Simulation summary

* amorphous phase of In-Ga-Zn-O with 1:2:1 cation stoichiometry, Ga atom (bonded to 5 O; 3.50 Å from the defect) at interstitial H (charge -1; as a hydroxyl; nearest metals Zn at 2.3 Å, Zn at 2.4 Å, Zn at 2.6 Å, Ga at 2.8 Å and Ga at 3.5 Å): HSE06 on r²SCAN geometries (remark: such values missed their lab check; a learned potential made the glass; metals trap two of the electrons, and in HSE06 such forms are almost never as stable as charge +1; includes a lasting rearrangement of the glass) nuclear quadrupole coupling constant C_Q of ⁷¹Ga -19.3 MHz
* amorphous In-Ga-Zn oxide (In:Ga:Zn = 2:3:1), Ga atom (bonded to 4 O; 3.96 Å from the defect) at interstitial H (charge -1; as a hydroxyl; nearest metals Ga at 2.6 Å, Ga at 2.6 Å, Ga at 2.8 Å, Ga at 3.4 Å and Zn at 3.4 Å): HSE06 on r²SCAN geometries (remark: such values missed their lab check; a learned potential made the glass; it may ionize in a larger cell; metals trap two of the electrons, and in HSE06 such forms are almost never as stable as charge +1) nuclear quadrupole coupling constant C_Q of ⁷¹Ga 17.8 MHz
* non-crystalline Ga-Zn oxide of metal composition Ga:Zn = 5:1, Ga atom (bonded to 4 O; 3.16 Å from the defect) at interstitial H (charge -1; as a hydroxyl; nearest metals Ga at 2.4 Å, Ga at 2.5 Å, Ga at 2.9 Å, Ga at 3.0 Å and Ga at 3.2 Å): r²SCAN (remark: such values missed their lab check; a learned potential made the glass; metals trap two of the electrons; includes a lasting rearrangement of the glass) nuclear quadrupole coupling constant C_Q of ⁷¹Ga 8.9 MHz, quadrupolar asymmetry parameter ηQ 0.59
* amorphous phase of In-Ga-Zn-O with 1:4:1 cation stoichiometry, Ga atom (bonded to 4 O; 3.76 Å from the defect) at an O vacancy holding one H (charge -1; as H on metal; the missing O was bonded to 3 Ga; nearest metals Ga at 1.5 Å, Ga at 2.1 Å, Ga at 2.4 Å, Ga at 3.7 Å and Ga at 3.8 Å): HSE06 on r²SCAN geometries (remark: such values missed their lab check; a learned potential made the glass; metals trap two of the electrons, and in HSE06 such forms are almost never as stable as charge +1) nuclear quadrupole coupling constant C_Q of ⁷¹Ga -20.5 MHz
* non-crystalline Ga-Zn oxide of metal composition Ga:Zn = 2:1, Ga atom (bonded to 4 O; 3.61 Å from the defect) at an O vacancy holding one H (charge -1; as H on metal; the missing O was bonded to 2 Ga and 2 Zn; nearest metals Ga at 1.8 Å, Zn at 2.1 Å, Zn at 2.1 Å, Ga at 2.4 Å and Ga at 3.3 Å): HSE06 on r²SCAN geometries (remark: such values missed their lab check; a learned potential made the glass; metals trap two of the electrons; includes a lasting rearrangement of the glass) nuclear quadrupole coupling constant C_Q of ⁷¹Ga 23.6 MHz
* amorphous phase of In-Ga-Zn-O with 3:2:1 cation stoichiometry, Ga atom (bonded to 4 O; 3.16 Å from the defect) at an O vacancy with one H 2.9 Å away (charge -1; as H on metal; the missing O was bonded to 1 In, 1 Ga and 2 Zn; the metals nearest to the vacant site are Ga at 1.7 Å, In at 1.9 Å, Zn at 2.2 Å, Zn at 2.3 Å and In at 3.6 Å): LAK on r²SCAN geometries (remark: such values missed their lab check; a learned potential made the glass; it may ionize in a larger cell; metals trap two of the electrons, and in HSE06 such forms are almost never as stable as charge +1) nuclear quadrupole coupling constant C_Q of ⁷¹Ga 8.4 MHz
* amorphous Ga2O3, Ga atom (bonded to 5 O at 1.79 to 2.13 Å), defect-free, quenched sample 7: HSE06 on r²SCAN geometries (remark: such values missed their lab check; a learned potential made the glass) nuclear quadrupole coupling constant C_Q of ⁷¹Ga -33.9 MHz
* non-crystalline In-Ga oxide of metal composition In:Ga = 2:1, Ga atom (neighbours O at 1.82, 1.82, 1.85 and 1.95 Å; nearest metal In at 3.04 Å; 3.04 Å from the defect) at interstitial H (charge +1; as a hydroxyl; nearest metals In at 2.5 Å, In at 2.5 Å, In at 2.6 Å, In at 2.9 Å and Ga at 3.0 Å): r²SCAN (remark: such values missed their lab check; a learned potential made the glass) nuclear quadrupole coupling constant C_Q of ⁷¹Ga -25.6 MHz, quadrupolar asymmetry parameter ηQ 0.72
* amorphous phase of In-Ga-Zn-O with 4:2:3 cation stoichiometry, Ga atom (bonded to 4 O; 3.05 Å from the defect) at interstitial H (charge +1; as a hydroxyl; nearest metals In at 2.6 Å, In at 2.7 Å, In at 2.8 Å, In at 2.9 Å and Ga at 3.1 Å): LAK on r²SCAN geometries (remark: such values missed their lab check; a learned potential made the glass) nuclear quadrupole coupling constant C_Q of ⁷¹Ga 14.0 MHz
* non-crystalline In-Ga oxide of metal composition In:Ga = 1:2, Ga atom (bonded to 4 O; 2.87 Å from the defect) at interstitial H (charge -1; as a hydroxyl; nearest metals Ga at 2.4 Å, In at 2.8 Å, Ga at 2.9 Å, Ga at 3.1 Å and Ga at 3.4 Å): HSE06 on r²SCAN geometries (remark: such values missed their lab check; a learned potential made the glass; metals trap two of the electrons, and in HSE06 such forms are almost never as stable as charge +1) nuclear quadrupole coupling constant C_Q of ⁷¹Ga -22.5 MHz
* non-crystalline In-Ga oxide of metal composition In:Ga = 3:1, Ga atom (bonded to 4 O; 2.34 Å from the defect) at interstitial H (charge -1; as a hydroxyl; nearest metals Ga at 2.3 Å, In at 2.6 Å, In at 2.8 Å, Ga at 3.0 Å and In at 3.3 Å): r²SCAN (remark: such values missed their lab check; a learned potential made the glass; the structure isn't a minimum in HSE06; it may ionize in a larger cell; metals trap two of the electrons, and in HSE06 such forms are almost never as stable as charge +1; includes a lasting rearrangement of the glass) nuclear quadrupole coupling constant C_Q of ⁷¹Ga -13.2 MHz, quadrupolar asymmetry parameter ηQ 0.56
* amorphous phase of In-Ga-Zn-O with 2:1:2 cation stoichiometry, Ga atom (bonded to 5 O; 3.12 Å from the defect) at an O vacancy with one H 3.5 Å away (charge -1; as H on metal; the missing O was bonded to 2 In and 1 Zn; the metals nearest to the vacant site are In at 1.6 Å, Zn at 1.7 Å, Zn at 1.8 Å, In at 3.6 Å and Zn at 4.0 Å): r²SCAN (remark: such values missed their lab check; a learned potential made the glass; metals trap two of the electrons, and in HSE06 such forms are almost never as stable as charge +1) nuclear quadrupole coupling constant C_Q of ⁷¹Ga 24.9 MHz, quadrupolar asymmetry parameter ηQ 0.80
* amorphous phase of In-Ga-Zn-O with 1:3:2 cation stoichiometry, Ga atom (bonded to 4 O; 3.61 Å from the defect) at an O vacancy holding one H (charge -1; as H on metal; the missing O was bonded to 2 Ga and 2 Zn; nearest metals Ga at 1.8 Å, Zn at 2.2 Å, Ga at 2.4 Å, Zn at 3.3 Å and Ga at 3.6 Å): r²SCAN (remark: such values missed their lab check; a learned potential made the glass; metals trap two of the electrons, and in HSE06 such forms are almost never as stable as charge +1) nuclear quadrupole coupling constant C_Q of ⁷¹Ga -19.5 MHz, quadrupolar asymmetry parameter ηQ 0.63
* non-crystalline Ga-Zn oxide of metal composition Ga:Zn = 1:1, Ga atom (bonded to 5 O; 3.89 Å from the defect) at an O vacancy holding two H (charge 0; as two H on metals; the missing O was bonded to 2 Ga and 1 Zn; nearest metals Ga at 1.8 Å, Ga at 1.9 Å, Zn at 2.4 Å, Zn at 2.6 Å and Ga at 3.4 Å): LAK on r²SCAN geometries (remark: such values missed their lab check; a learned potential made the glass; includes a lasting rearrangement of the glass) nuclear quadrupole coupling constant C_Q of ⁷¹Ga -25.1 MHz
* amorphous phase of In-Ga-Zn-O with 1:1:2 cation stoichiometry, Ga atom (bonded to 4 O; 3.58 Å from the defect) at interstitial H (charge -1; as H on metal; nearest metals Ga at 1.7 Å, Zn at 2.2 Å, In at 2.2 Å, Zn at 2.8 Å and In at 3.1 Å): HSE06 on r²SCAN geometries (remark: such values missed their lab check; a learned potential made the glass; usually not the lowest form at this charge) nuclear quadrupole coupling constant C_Q of ⁷¹Ga 17.3 MHz
* non-crystalline In-Ga oxide of metal composition In:Ga = 1:5, Ga atom (bonded to 5 O at 1.89 to 2.07 Å), defect-free, melt-quenched sample 7: r²SCAN (remark: such values missed their lab check; a learned potential made the glass; the sign means little, as η is near 1) nuclear quadrupole coupling constant C_Q of ⁷¹Ga -10.2 MHz, quadrupolar asymmetry parameter ηQ 0.99
* a-InGaZnO₄, Ga atom (bonded to 4 O; 2.84 Å from the defect) at interstitial H (charge +1; as a hydroxyl; nearest metals In at 2.5 Å, Zn at 2.5 Å, Zn at 2.5 Å, Ga at 2.8 Å and Zn at 3.1 Å): LAK on r²SCAN geometries (remark: such values missed their lab check; a learned potential made the glass) nuclear quadrupole coupling constant C_Q of ⁷¹Ga 15.1 MHz
* non-crystalline Ga-Zn oxide of metal composition Ga:Zn = 1:2, Ga atom (with a share of the trapped electrons; neighbours O at 1.90, 1.91 and 1.94 Å; nearest metal Zn at 2.44 Å; 2.34 Å from the defect) at interstitial H (charge -1; as a hydroxyl; nearest metals Ga at 2.3 Å, Ga at 2.5 Å, Ga at 2.5 Å, Zn at 3.0 Å and Zn at 3.5 Å): LAK on r²SCAN geometries (remark: such values missed their lab check; a learned potential made the glass; metals trap two of the electrons, and in HSE06 such forms are almost never as stable as charge +1) nuclear quadrupole coupling constant C_Q of ⁷¹Ga -25.2 MHz, quadrupolar asymmetry parameter ηQ 0.32